{"formula": "Al18In17SiP36", "sg": "#6", "xc": "r2SCANh", "magnetic moment per atom [μB/atom]": 0.00}
{"formula": "In4PbTe7", "sg": "#31", "xc": "DFT-r2SCAN", "magnetic moment per atom [μB/atom]": 0.00}
{"formula": "Ga4CdAs4S", "sg": "#160", "xc": "optB86b-vdW", "magnetic moment per atom [μB/atom]": 0.00}
{"formula": "Al15Ag16BTe8Se24", "sg": "#1", "xc": "HSEsol", "magnetic moment per atom [μB/atom]": 0.00}
{"formula": "GaPt5Zr", "sg": "#123", "xc": "DFT-r2SCAN", "magnetic moment per atom [μB/atom]": 0.00}
{"formula": "InTiZrN", "sg": "#186", "xc": "DFT-r2SCAN", "magnetic moment per atom [μB/atom]": 0.00}
{"formula": "PtTi2N", "sg": "#63", "xc": "DFT-r2SCAN", "magnetic moment per atom [μB/atom]": 0.00}
{"formula": "Ga3CrMg2", "sg": "#63", "xc": "DFT-r2SCAN", "magnetic moment per atom [μB/atom]": 0.00}
{"formula": "ZrTaC2", "sg": "I41/amd", "xc": "r2SCAN+rVV10", "magnetic moment per atom [μB/atom]": 0.00}
{"formula": "B6P", "sg": "#166", "xc": "DFT-HSE06", "magnetic moment per atom [μB/atom]": 0.00}
{"formula": "Ir8Cu8CaSr15O48", "sg": "#82", "xc": "r2SCAN+U", "magnetic moment per atom [μB/atom]": 0.00}
{"formula": "Ga2AlSb3", "sg": "I-4m2", "xc": "r2SCAN+rVV10", "magnetic moment per atom [μB/atom]": 0.00}